First-principles data

With PBEsol on HSE06 geometries, we obtain for F on O's site next to interstitial H in HfZrO4 [Pc] (polar orthorhombic phase, Hf and Zr in alternate (001) planes, charge +1, spin 1/2, on the O site with 1 Hf and 2 Zr at a mean 2.11 Å, about C1 symmetry, nucleus: Zr with 6 O at 2.10 to 2.40 Å and 1 F at 2.20 Å, with the most spin) (remark: not checked against measurements; this charge is never the stable one) a quadrupole interaction constant eQV_zz/h for zirconium-91 of 20.6 MHz.
With HSE, we obtain for the vacancy-vacancy pair (V_O–V_O) in monoclinic O2Zr [P2_1/c] (charge -1, spin 1/2, on the O site with 4 Zr at a mean 2.21 Å and the O site with 4 Zr at a mean 2.21 Å, about Ci symmetry, nucleus: Zr with 7 O at 2.03 to 2.29 Å, 3.93 Å from the atom with the most spin, mean of 2 alike) (remark: not checked against measurements) a quadrupole interaction constant eQV_zz/h for zirconium-91 of -24.7 MHz and an asymmetry parameter of the electric-field-gradient (EFG) tensor of 0.07.